Computed values

rev-vdW-DF2 gives an ordered monolayer of the sulfonic acid C6H6O3S (R-SO3H → RSO3* + ½ H2, R = phenyl) on bare (111)-oriented nickel surface (3.21 molecules per nm², 1 per cell) (remark: this kind of calculation missed its lab check; such tilts were far too large) a tilt of the tails from the surface normal of 59 degrees.